Relaxed structures from a DFT study of CH3CCHC adsorbed on Rh(100)

They can include metastable forms and reference structures, such as a clean host or a free molecule. Learned potentials proposed many of the starting structures, and made any amorphous part.

A slab (C4H4Rh80), relaxed in rev-vdW-DF2 with the first 48 atoms held:
88
Lattice="10.7803 0 0 0 10.7803 0 0 0 25" pbc="T T F"
Rh 0 0 6
Rh 2.695 0 6
Rh 5.39 0 6
Rh 8.085 0 6
Rh 0 2.695 6
Rh 2.695 2.695 6
Rh 5.39 2.695 6
Rh 8.085 2.695 6
Rh 0 5.39 6
Rh 2.695 5.39 6
Rh 5.39 5.39 6
Rh 8.085 5.39 6
Rh 0 8.085 6
Rh 2.695 8.085 6
Rh 5.39 8.085 6
Rh 8.085 8.085 6
Rh 1.347 1.347 7.906
Rh 4.043 1.347 7.906
Rh 6.738 1.347 7.906
Rh 9.433 1.347 7.906
Rh 1.347 4.043 7.906
Rh 4.043 4.043 7.906
Rh 6.738 4.043 7.906
Rh 9.433 4.043 7.906
Rh 1.347 6.738 7.906
Rh 4.043 6.738 7.906
Rh 6.738 6.738 7.906
Rh 9.433 6.738 7.906
Rh 1.347 9.433 7.906
Rh 4.043 9.433 7.906
Rh 6.738 9.433 7.906
Rh 9.433 9.433 7.906
Rh 0 0 9.811
Rh 2.695 0 9.811
Rh 5.39 0 9.811
Rh 8.085 0 9.811
Rh 0 2.695 9.811
Rh 2.695 2.695 9.811
Rh 5.39 2.695 9.811
Rh 8.085 2.695 9.811
Rh 0 5.39 9.811
Rh 2.695 5.39 9.811
Rh 5.39 5.39 9.811
Rh 8.085 5.39 9.811
Rh 0 8.085 9.811
Rh 2.695 8.085 9.811
Rh 5.39 8.085 9.811
Rh 8.085 8.085 9.811
Rh 4.042 1.333 11.729
Rh 6.739 1.331 11.725
Rh 9.434 1.347 11.722
Rh 1.347 1.358 11.723
Rh 4.052 4.022 11.737
Rh 6.754 4.03 11.715
Rh 9.452 4.05 11.737
Rh 1.343 6.747 11.735
Rh 4.038 6.716 11.732
Rh 6.729 6.734 11.749
Rh 9.427 6.736 11.746
Rh 1.324 9.448 11.695
Rh 4.037 9.429 11.725
Rh 6.735 9.422 11.727
Rh 9.422 9.429 11.728
Rh 1.377 4.074 11.762
Rh 2.679 0.005 13.54
Rh 10.776 0.003 13.548
Rh 5.428 2.637 13.541
Rh 2.678 2.666 13.54
Rh 8.103 2.687 13.548
Rh 10.766 8.102 13.549
Rh 5.394 10.753 13.55
Rh 0.002 2.696 13.552
Rh 0.012 5.397 13.565
Rh 8.088 5.378 13.556
Rh 8.068 8.086 13.557
Rh 2.63 8.152 13.626
Rh 8.08 10.772 13.551
Rh 5.447 5.278 13.652
Rh 5.354 8.017 13.675
Rh 2.732 5.342 13.777
C 3.906 7.19 14.685
C 4.285 4.912 15.266
C 3.656 6.136 15.618
H 4.535 2.788 15.723
C 4.377 3.768 16.224
H 3.044 6.287 16.518
H 3.462 3.682 16.837
H 5.235 3.926 16.901

A slab (C4H4Rh80), relaxed in rev-vdW-DF2 with the first 48 atoms held:
88
Lattice="10.7803 0 0 0 10.7803 0 0 0 25" pbc="T T F"
Rh 0 0 6
Rh 2.695 0 6
Rh 5.39 0 6
Rh 8.085 0 6
Rh 0 2.695 6
Rh 2.695 2.695 6
Rh 5.39 2.695 6
Rh 8.085 2.695 6
Rh 0 5.39 6
Rh 2.695 5.39 6
Rh 5.39 5.39 6
Rh 8.085 5.39 6
Rh 0 8.085 6
Rh 2.695 8.085 6
Rh 5.39 8.085 6
Rh 8.085 8.085 6
Rh 1.347 1.347 7.906
Rh 4.043 1.347 7.906
Rh 6.738 1.347 7.906
Rh 9.433 1.347 7.906
Rh 1.347 4.043 7.906
Rh 4.043 4.043 7.906
Rh 6.738 4.043 7.906
Rh 9.433 4.043 7.906
Rh 1.347 6.738 7.906
Rh 4.043 6.738 7.906
Rh 6.738 6.738 7.906
Rh 9.433 6.738 7.906
Rh 1.347 9.433 7.906
Rh 4.043 9.433 7.906
Rh 6.738 9.433 7.906
Rh 9.433 9.433 7.906
Rh 0 0 9.811
Rh 2.695 0 9.811
Rh 5.39 0 9.811
Rh 8.085 0 9.811
Rh 0 2.695 9.811
Rh 2.695 2.695 9.811
Rh 5.39 2.695 9.811
Rh 8.085 2.695 9.811
Rh 0 5.39 9.811
Rh 2.695 5.39 9.811
Rh 5.39 5.39 9.811
Rh 8.085 5.39 9.811
Rh 0 8.085 9.811
Rh 2.695 8.085 9.811
Rh 5.39 8.085 9.811
Rh 8.085 8.085 9.811
Rh 1.346 1.345 11.739
Rh 4.046 1.341 11.737
Rh 9.432 1.349 11.726
Rh 6.737 1.36 11.721
Rh 1.344 4.043 11.737
Rh 4.039 4.042 11.731
Rh 6.729 4.042 11.722
Rh 9.44 4.042 11.723
Rh 1.345 6.741 11.739
Rh 4.046 6.744 11.737
Rh 6.736 6.724 11.721
Rh 9.432 6.735 11.726
Rh 4.029 9.433 11.745
Rh 6.732 9.432 11.696
Rh 9.438 9.433 11.702
Rh 1.34 9.433 11.757
Rh 8.076 2.744 13.548
Rh 8.075 5.34 13.547
Rh 2.695 0.007 13.559
Rh 8.102 0.159 13.644
Rh 0.002 2.691 13.556
Rh 2.694 2.692 13.556
Rh 5.383 2.696 13.553
Rh 0.002 5.394 13.556
Rh 2.693 5.393 13.556
Rh 5.383 5.388 13.553
Rh 8.1 7.923 13.641
Rh 2.694 8.078 13.56
Rh 5.396 8.089 13.629
Rh 10.718 8.121 13.628
Rh 10.719 10.746 13.626
Rh 5.397 10.775 13.629
C 6.903 9.432 14.28
C 9.595 9.434 14.96
C 8.104 9.427 15.203
H 0.643 9.429 16.181
H 7.838 9.421 16.27
C 10.332 9.441 16.301
H 10.043 8.556 16.893
H 10.058 10.342 16.877

A slab (C4H4Rh80), relaxed in rev-vdW-DF2 with the first 48 atoms held:
88
Lattice="10.7803 0 0 0 10.7803 0 0 0 25" pbc="T T F"
Rh 0 0 6
Rh 2.695 0 6
Rh 5.39 0 6
Rh 8.085 0 6
Rh 0 2.695 6
Rh 2.695 2.695 6
Rh 5.39 2.695 6
Rh 8.085 2.695 6
Rh 0 5.39 6
Rh 2.695 5.39 6
Rh 5.39 5.39 6
Rh 8.085 5.39 6
Rh 0 8.085 6
Rh 2.695 8.085 6
Rh 5.39 8.085 6
Rh 8.085 8.085 6
Rh 1.347 1.347 7.906
Rh 4.043 1.347 7.906
Rh 6.738 1.347 7.906
Rh 9.433 1.347 7.906
Rh 1.347 4.043 7.906
Rh 4.043 4.043 7.906
Rh 6.738 4.043 7.906
Rh 9.433 4.043 7.906
Rh 1.347 6.738 7.906
Rh 4.043 6.738 7.906
Rh 6.738 6.738 7.906
Rh 9.433 6.738 7.906
Rh 1.347 9.433 7.906
Rh 4.043 9.433 7.906
Rh 6.738 9.433 7.906
Rh 9.433 9.433 7.906
Rh 0 0 9.811
Rh 2.695 0 9.811
Rh 5.39 0 9.811
Rh 8.085 0 9.811
Rh 0 2.695 9.811
Rh 2.695 2.695 9.811
Rh 5.39 2.695 9.811
Rh 8.085 2.695 9.811
Rh 0 5.39 9.811
Rh 2.695 5.39 9.811
Rh 5.39 5.39 9.811
Rh 8.085 5.39 9.811
Rh 0 8.085 9.811
Rh 2.695 8.085 9.811
Rh 5.39 8.085 9.811
Rh 8.085 8.085 9.811
Rh 4.039 1.325 11.732
Rh 6.729 1.344 11.749
Rh 9.427 1.346 11.746
Rh 1.343 1.356 11.735
Rh 4.037 4.039 11.725
Rh 6.735 4.032 11.727
Rh 9.423 4.039 11.728
Rh 1.325 4.058 11.695
Rh 1.347 6.748 11.723
Rh 4.042 6.724 11.729
Rh 6.738 6.721 11.725
Rh 9.434 6.737 11.722
Rh 4.052 9.412 11.737
Rh 6.754 9.42 11.715
Rh 9.452 9.44 11.737
Rh 1.378 9.464 11.762
Rh 10.766 2.712 13.55
Rh 2.679 5.395 13.54
Rh 5.394 5.363 13.55
Rh 10.777 5.393 13.548
Rh 5.428 8.027 13.541
Rh 2.678 8.056 13.54
Rh 8.103 8.077 13.548
Rh 0.013 0.007 13.565
Rh 8.068 2.696 13.557
Rh 2.631 2.762 13.626
Rh 8.081 5.382 13.551
Rh 0.002 8.086 13.553
Rh 8.088 10.768 13.556
Rh 5.354 2.627 13.675
Rh 5.448 10.668 13.652
Rh 2.733 10.733 13.778
C 3.907 1.799 14.684
C 4.288 10.302 15.266
C 3.658 0.745 15.618
H 4.558 8.18 15.723
C 4.385 9.157 16.224
H 3.046 0.896 16.518
H 3.465 9.058 16.827
H 5.236 9.322 16.907

A slab (C4H4Rh80), relaxed in rev-vdW-DF2 with the first 48 atoms held:
88
Lattice="10.7803 0 0 0 10.7803 0 0 0 25" pbc="T T F"
Rh 0 0 6
Rh 2.695 0 6
Rh 5.39 0 6
Rh 8.085 0 6
Rh 0 2.695 6
Rh 2.695 2.695 6
Rh 5.39 2.695 6
Rh 8.085 2.695 6
Rh 0 5.39 6
Rh 2.695 5.39 6
Rh 5.39 5.39 6
Rh 8.085 5.39 6
Rh 0 8.085 6
Rh 2.695 8.085 6
Rh 5.39 8.085 6
Rh 8.085 8.085 6
Rh 1.347 1.347 7.906
Rh 4.043 1.347 7.906
Rh 6.738 1.347 7.906
Rh 9.433 1.347 7.906
Rh 1.347 4.043 7.906
Rh 4.043 4.043 7.906
Rh 6.738 4.043 7.906
Rh 9.433 4.043 7.906
Rh 1.347 6.738 7.906
Rh 4.043 6.738 7.906
Rh 6.738 6.738 7.906
Rh 9.433 6.738 7.906
Rh 1.347 9.433 7.906
Rh 4.043 9.433 7.906
Rh 6.738 9.433 7.906
Rh 9.433 9.433 7.906
Rh 0 0 9.811
Rh 2.695 0 9.811
Rh 5.39 0 9.811
Rh 8.085 0 9.811
Rh 0 2.695 9.811
Rh 2.695 2.695 9.811
Rh 5.39 2.695 9.811
Rh 8.085 2.695 9.811
Rh 0 5.39 9.811
Rh 2.695 5.39 9.811
Rh 5.39 5.39 9.811
Rh 8.085 5.39 9.811
Rh 0 8.085 9.811
Rh 2.695 8.085 9.811
Rh 5.39 8.085 9.811
Rh 8.085 8.085 9.811
Rh 1.341 1.344 11.737
Rh 6.744 1.344 11.737
Rh 4.043 1.351 11.732
Rh 9.433 1.361 11.746
Rh 1.345 4.044 11.739
Rh 4.043 4.046 11.737
Rh 6.741 4.044 11.739
Rh 1.35 6.738 11.726
Rh 4.043 6.73 11.723
Rh 6.736 6.738 11.726
Rh 9.433 6.732 11.702
Rh 1.36 9.434 11.721
Rh 4.043 9.442 11.722
Rh 6.725 9.434 11.721
Rh 9.433 9.438 11.697
Rh 9.433 4.05 11.756
Rh 2.745 8.095 13.548
Rh 5.34 8.095 13.548
Rh 2.696 0.007 13.553
Rh 5.389 0.007 13.553
Rh 0.007 2.695 13.559
Rh 2.692 2.696 13.556
Rh 5.393 2.696 13.556
Rh 8.078 2.695 13.559
Rh 2.691 5.388 13.556
Rh 5.394 5.388 13.556
Rh 8.119 5.451 13.626
Rh 10.746 5.451 13.626
Rh 0.16 8.069 13.643
Rh 7.925 8.069 13.643
Rh 8.09 10.773 13.629
Rh 10.775 10.773 13.629
C 9.432 9.268 14.284
C 9.434 6.575 14.958
C 9.433 8.066 15.205
H 9.449 4.743 16.171
C 9.434 5.833 16.296
H 9.433 8.325 16.274
H 8.531 6.1 16.873
H 10.318 6.124 16.889
